orthorhombic CsZnAlF6 [Imma]; r²SCAN + SOC; valence-band spin splitting: 0.00 meV; valence-band spin-splitting coefficient α: 0.00 eV Å; spin splitting of the conduction band: 0.00 meV; spin-splitting coefficient α for conduction electrons: 0.00 eV Å
cubic La2RuGa6 [Fm-3m]; r²SCAN; bulk modulus B0: 93 GPa
tetragonal Ta4Rh5Zn [P4/mmm]; r²SCAN; NN Rh–Zn separation: 2.61 Å; NN Ta–Rh separation: 2.72 Å
monoclinic Pt2Cu5Au2 [C2/m]; r²SCAN; free-carrier plasma energy without interband screening: 5.91 eV; minimum unscreened ħω_p over polarizations: 5.46 eV; plasmonic quality factor −ε1/ε2 at 633 nm: 0.48; αs (opaque sample): 33 %; luminous transmittance T_lum for a 10 nm thin film: 26 %; hyperbolic bandwidth: 0.00 eV